Q: What does transition-state theory on rev-vdW-DF2//r²SCAN+rVV10 (no better than guessing on published processes) give for the initial uptake of MoOCl4 after the inhibitor acetylacetone (enol) (100 Pa; a layer with a one-molecule gap in each cell wherever it stays) on bare TiN(100) versus amorphous SiO2 with 4.1 OH per nm² (precursor at 10 Pa) (remark: this method missed its lab check on sticking probabilities; first steps on ideal surfaces, not a film's selectivity; one patch of a glass that a learned potential made; the limits are for a further step that takes 1 s or no time; the slab has a lower form; this approach missed its lab check on selectivity; uptake on TiN(100) may be too high)?
A: The lower bound on log10 of the TiN(100):SiO<sub>2</sub> uptake-rate ratio at 400 °C is 1.0, the lower bound on log10 of the TiN(100):SiO<sub>2</sub> uptake-rate ratio at 550 °C is -1.6, the log10(r_TiN(100)/r_SiO<sub>2</sub>) upper bound (400 °C) is 2.9 and the log10(r_TiN(100)/r_SiO<sub>2</sub>) upper bound (550 °C) is 3.2.